DFT results

formula  space group  method  remark  net magnetic moment [μB/atom]
BaPbF6 (barium hexafluoroplumbate)  R-3m, rhombohedral  r2SCAN0  -  0.0
Cs3TlTeS  Pmn21  DFT-PBE  -  0.0
Cl2INa  R-3m, rhombohedral  DFT-PBE  -  0.0
NiRh2Te4  Fd-3m, cubic  DFT-PBE  -  0.0
Na2ZnCl4 (sodium tetrachlorozincate)  I-4, tetragonal  r2SCAN+rVV10  -  0.0
Br (bromine)  Cmce, orthorhombic  r2SCAN+D3  -  0.0
C15 TaV2  Fd-3m  DFT-PBE  -  0.0
BaCsH6Rh  F-43m, cubic  DFT-r2SCAN  -  0.0
H7LaNi2  Amm2, orthorhombic  DFT-PBEsol  -  0.0
tolovkite (IrSSb)  P213, cubic  vdW-DF3-opt2  -  0.0
CdMg3Se4  I-42m, tetragonal  HSEsol  -  0.0
CrH5N2  Cmcm, orthorhombic  r2SCAN+rVV10  -  0.0
MnN4Ti3  I4/mmm, tetragonal  DFT-r2SCAN  the magnetic order is undecided  0.4
InTe3Tl4  I4/mcm, tetragonal  r2SCAN+rVV10  -  0.0
AlNbTi2  Fm-3m, cubic  DFT-PBE  -  0.0
Ag2CsF5  Cmmm, orthorhombic  DFT-r2SCAN  -  0.0
CoLa2O4  Ibam, orthorhombic  r2SCAN+U  the magnetic order is undecided  0.4
K4CrSe2Cl3  R-3m  r2SCAN+rVV10  the magnetic order is undecided  0.3
K2Zr(PO4)2  P-3  DFT-r2SCAN  -  0.0
Cd4Pd2Tb  Fmmm, orthorhombic  DFT-r2SCAN  4f moments left out  0.0
Al2CeO6Pr  R32, rhombohedral  DFT-PBE  4f moments left out  0.1
TlY2Cl7  Cm  DFT-HSE06  -  0.0
CaHgO2  R-3m, rhombohedral  r2SCANh  -  0.0
Au5In  R32, rhombohedral  DFT-r2SCAN  -  0.0
Ir2K2O9Sr2  P321, trigonal  DFT-r2SCAN  -  0.0
WReIrB6  Cm  DFT-r2SCAN  -  0.0
Sr3SbBr3  Pm-3m  HSEsol  -  0.0
Mn7O8  I4/mmm  r2SCAN+U  -  0.0
AlFeNi2  I4/mmm, tetragonal  DFT-r2SCAN  -  1.0
Ba4CoOS4  P4/nmm, tetragonal  DFT-r2SCAN  -  0.0
AgPbSm  P63mc, hexagonal  DFT-PBE  4f moments left out  0.0
Bi2Mn  I4/mcm, tetragonal  r2SCAN+rVV10  the magnetic order is undecided  0.0